Calculations on Re segregated at the Σ5 (310)[001] symmetric tilt grain boundary in fcc Cu (0.81 nm² per solute atom) with RPBE (remark: only its sign in r2SCAN was checked against measurements) yield a change in Griffith work of interfacial separation per solute atom (Rice-Wang, negative if embrittling), solute at the energetically preferred site on either fracture surface of -0.12 eV.